{"formula": "ordered Ga0.5Al0.5Te", "sg": "No. 187", "xc": "r2SCAN+D3(BJ)", "calculated lowest direct bandgap [eV]": 1.474}
{"formula": "Mn2CoGe", "sg": "F-43m", "case": "-3% biaxial strain in the (001) plane", "xc": "DFT-HSE06", "remark": "doubtful: the run may have ended in a false, metastable or unconverged electronic or spin state", "density of states within about 0.2 eV of the Fermi energy [states/eV per atom]": 0.172, "spin polarisation in the vicinity of the Fermi level [%]": 57.83, "maximum local spin moment [μ_B]": 3.980, "strain energy [meV atom⁻¹]": 3.225, "average in-plane stress (σ_xx + σ_yy)/2 (tensile > 0) [GPa]": -0.844}
{"formula": "Zn5BeS3Te3", "sg": "No. 156", "xc": "DFT-HSE06", "calculated lowest direct bandgap [eV]": 1.269}
{"formula": "1T-vanadium disulfide", "sg": "No. 164", "xc": "PBEsol+DMFT", "maximum long-time d-shell magnetic moment in the paramagnetic phase [μ_B]": 0.469, "maximum short-time (τ = 0) d-shell moment [μ_B]": 1.839, "mass enhancement m*/m": 1.456}
{"formula": "TaAu2Cu", "sg": "P4/mmm", "xc": "DFT-PBEsol", "compression modulus [GPa]": 191}
{"formula": "PtNiTe10", "sg": "No. 12", "xc": "DFT-r2SCAN", "E_f [eV atom⁻¹]": -0.11}
{"formula": "arsenic(III) fluoride (AsF3)", "sg": "No. 33", "xc": "r2SCAN+D3(BJ)", "crystallographic density D_x [g/cc]": 3.537, "mean nearest-neighbor separation [angstrom]": 1.746, "shortest center-to-vertex distance in the As coordination polyhedron [angstrom]": 1.743, "distance from As to its farthest first-shell neighbor [angstrom]": 1.751}
{"formula": "Al2GaLuSe6", "sg": "No. 160", "xc": "DFT-r2SCAN", "remark": "doubtful", "average electronic part of the relative permittivity": 6.215, "mean long-wavelength refractive index": 2.493}
{"formula": "AlCuRh2", "sg": "No. 123", "xc": "HSEsol", "density of states within about 0.2 eV of the Fermi energy [states/eV per atom]": 0.601, "average electron speed at the Fermi level [10⁵ m/s]": 4.324}
{"formula": "Nb2Ni3Pt", "sg": "C2", "xc": "PET-OMat-S (machine-learned potential)", "polycrystalline shear wave velocity [km/s]": 2.654, "Debye temperature derived from elastic moduli [K]": 367.8}
{"formula": "FeRh3AlGa", "sg": "I4/mmm", "xc": "DFT-HSE06", "density of states within about 0.4 eV of the Fermi energy [states/eV per atom]": 0.268, "spin polarisation in the vicinity of the Fermi level [%]": -32.63, "maximum local spin moment [μ_B]": 3.712, "E_mix (ref. FeRh3Al2 and FeRh3Ga2, both P4/mmm) [meV atom⁻¹]": 0.449}
{"formula": "In2Cu4CaBa", "sg": "No. 25", "xc": "HSE12s", "calculated bandgap energy [eV]": 0.00}